Task: estimate the r2SCAN meta-GGA result for tetragonal Ni9PtFeMn in P4mm, #99.
Answer: density of electronic states g(E) within roughly 0.4 eV on either side of the Fermi level 0.810 states/eV per atom, spin polarization near the Fermi level -57.73 % and maximum local spin moment 3.606 μ_B

Q: What does DFT-LDA give for Fe2Ga3Al3 in P2/m (+1.5% biaxial strain in the (001) plane)?
A: The calculated Eg is 0.32 eV.

Task: estimate the DFT (PBE) result for VTaSe4 in Cmmm (+1.5% uniaxial strain along [001]).
Answer: lattice parameter a 8.620 Å, length of lattice vector b 8.828 Å, unit cell dimension c 3.625 Å, crystallographic density Dx 6.595 g/cm3, average nearest-neighbour interatomic distance 2.521 Å and distance from vanadium to the closest atom in its first coordination shell 2.482 Å

Q: What does PBE0 give for tetragonal ordered Al0.5In0.5N in P-4m2, #115 (constrained to the ScInN2 lattice)?
A: The calculated Eg (direct) is 1.964 eV.
Experiment gives Al0.5In0.5N (alloy, wurtzite, P63mc) an optical gap of 2.56 eV (film, sputtered on sapphire, degenerate n-type 10^20-10^21 cm-3, Burstein-Moss shifted).